Compound	Symmetry	Case	Functional	Remark	Result
α-Al2O3	-	magnesium–yttrium defect pair (Mg_Al–Y_Al), net charge +1, spin quantum number 1, approx. C1 local symmetry	DD-PBE0 on HSE06 geometries	-	net spin on all the Al atoms -0.04 electrons; net spin on all the Mg atoms 0.00 electrons; net spin on all the O atoms 2.03 electrons; net spin on all the Y atoms 0.01 electrons
wurtzite AlN	P63mc	Ge on Al's site next to Si on Al's site, charge -1, spin 1/2, about Cs symmetry	r²SCAN on HSE06 geometries	this charge is never the stable one	net spin on all the Al atoms 0.21 electrons; net spin on all the Ge atoms 0.44 electrons; net spin on all the N atoms 0.34 electrons; net spin on all the Si atoms 0.01 electrons
hexagonal La2O3	P-3m1	Al on La's site next to N on O's site, charge +2, spin 1/2, on the O site with 4 La at a mean 2.39 Å, about C1 symmetry	DD-PBE0 on HSE06 geometries	-	net spin on all the Al atoms 0.01 electrons; net spin on all the La atoms 0.01 electrons; net spin on all the N atoms 0.68 electrons; net spin on all the O atoms 0.31 electrons
C	Fd-3m	Al on C's site next to O on C's site, charge -2, spin 1/2, about C1 symmetry	r²SCAN on HSE06 geometries	-	net spin on all the Al atoms 0.01 electrons; net spin on all the C atoms 0.89 electrons; net spin on all the O atoms 0.11 electrons
wurtzite GaN	-	aluminum–manganese defect pair (Al_Ga–Mn_Ga), spin-5/2 center with charge -1 and roughly C1 symmetry	r²SCAN on HSE06 geometries	-	net spin on all the Al atoms 0.01 electrons; net spin on all the Ga atoms 0.12 electrons; net spin on all the Mn atoms 4.48 electrons; net spin on all the N atoms 0.39 electrons
4H-SiC	P63mc	Al on Si's site next to Cl on C's site, 4H polytype, charge -1, spin 1/2, on the hexagonal site of C and the quasi-cubic site of Si, about C1 symmetry	r²SCAN on HSE06 geometries	-	net spin on all the Al atoms 0.00 electrons; net spin on all the C atoms 0.29 electrons; net spin on all the Cl atoms 0.02 electrons; net spin on all the Si atoms 0.69 electrons
monoclinic ZrO2	#14	aluminum–nitrogen defect pair (Al_Zr–N_O), S = 1/2 center of charge +1 and roughly C1 symmetry, on the O site coordinated by 3 Zr at 2.09 Å on average	HSE06	this charge is never the stable one	net spin on all the Al atoms 0.00 electrons; net spin on all the N atoms 0.79 electrons; net spin on all the O atoms 0.21 electrons; net spin on all the Zr atoms 0.00 electrons
HfZrO4 (hafnium zirconium oxide)	#7	aluminum–titanium defect pair (Al_Hf–Ti_Hf), ferroelectric orthorhombic phase with alternating (001) planes of Hf and Zr, q = -2, S = 1/2, near-C1 symmetry	HSE06	-	net spin on all the Al atoms 0.00 electrons; net spin on all the Hf atoms 0.01 electrons; net spin on all the O atoms 0.08 electrons; net spin on all the Ti atoms 0.90 electrons; net spin on all the Zr atoms 0.01 electrons
cubic Y2O3	Ia-3	Al on Y's site next to Si on Y's site, charge 0, spin 1/2, on the Y site with 6 O at a mean 2.28 Å and the Y site with 6 O at a mean 2.28 Å, about C1 symmetry	HSE06	this charge is never the stable one	net spin on all the Al atoms 0.00 electrons; net spin on all the O atoms 0.38 electrons; net spin on all the Si atoms 0.01 electrons; net spin on all the Y atoms 0.62 electrons
α-quartz SiO2	P3221	Al on Si's site next to interstitial Na, charge +1, spin 1/2, about C1 symmetry	HSE06	HSE06, which gave the structure, may spread the hole too far	net spin on all the Al atoms -0.01 electrons; net spin on all the Na atoms 0.00 electrons; net spin on all the O atoms 1.02 electrons; net spin on all the Si atoms -0.01 electrons
diamond-cubic Ge	#227	aluminum–sulfur defect pair (Al_Ge–S_Ge), spin-1/2 defect with charge 0, symmetry close to C3v, in the experimental host lattice	r²SCAN on HSE06 geometries	the cell is far too small for this state; sensitive to the k-mesh	net spin on all the Al atoms 0.01 electrons; net spin on all the Ge atoms 0.93 electrons; net spin on all the S atoms 0.06 electrons
rutile SnO2	-	aluminum–antimony defect pair (Al_Sn–Sb_Sn), spin-1/2 center with charge +1 and roughly C1 symmetry	r²SCAN on HSE06 geometries	-	net spin on all the Al atoms -0.01 electrons; net spin on all the O atoms 1.03 electrons; net spin on all the Sb atoms 0.00 electrons; net spin on all the Sn atoms -0.02 electrons
alpha-quartz GeO2	#152	aluminum–yttrium defect pair (Al_Ge–Y_Ge), spin-1/2 center with charge -1 and roughly C1 symmetry	PBEsol on HSE06 geometries	-	net spin on all the Al atoms -0.01 electrons; net spin on all the Ge atoms 0.00 electrons; net spin on all the O atoms 1.01 electrons; net spin on all the Y atoms 0.00 electrons
MgO (magnesium oxide)	#225	aluminum–nitrogen defect pair (Al_Mg–N_O), defect charge +1, electron spin 1/2, point symmetry close to C_2v	HSE06	-	net spin on all the Al atoms -0.01 electrons; net spin on all the Mg atoms 0.06 electrons; net spin on all the N atoms 0.78 electrons; net spin on all the O atoms 0.16 electrons
h-BN	-	aluminum–boron defect pair (Al_B–B_N), lattice parameters fixed at measured values, defect charge +1, total spin 1/2, approximate point group Cs	DD-PBE0 on HSE06 geometries	-	net spin on all the Al atoms 0.13 electrons; net spin on all the B atoms 0.58 electrons; net spin on all the N atoms 0.29 electrons